DFT results

We ran PET-OMAD-S (machine-learned potential) on Pt2Mo-type VNi2 in Immm, No. 71 ((001) plane strained biaxially by -1.6%) and found that its energy relative to the unstrained cell is 7.840 meV/atom and its mean in-plane stress, positive in tension is -7.292 GPa.